Calculated properties

Task: estimate the r2SCAN result for a MgHfPt2Sb2(110) slab [I-42d] (11.1 Å thick layer).
Answer: mean nearest-neighbour distance 2.672 Å, slab thickness d between the centres of the outermost atoms 9.410 Å and minimum nearest-neighbour distance 2.559 Å

Q: What does HSE06+D3 give for a 2D sheet of SnZrBr6 [C2/m] (1-layer-thick film)?
A: The mean nearest-neighbour distance is 2.666 Å, the vertical height h between the lowest and highest atoms is 3.738 Å, the unit-cell parameter a is 8.280 Å and the unit-cell edge length b is 11.17 Å.